DFT results

- As1 Co1 V1 [F-43m]: DFT-r2SCAN electrons per atom (filled shells, As 4p) 3.9, band centre from the Fermi level (filled shells, As 4p) -5.12 eV